## BBr* → B* + Br* on Mo(111)
harmonic transition-state theory on r2SCAN+rVV10//rev-vdW-DF2 results
remark: the same calculation in rev-vdW-DF2 missed its lab check on barriers; no saddle, as the path falls straight to the products; a reactant or product has no intact minimum
log10 of the reverse rate constant in s⁻¹ at 300 °C, per site at unit coverages: -16.7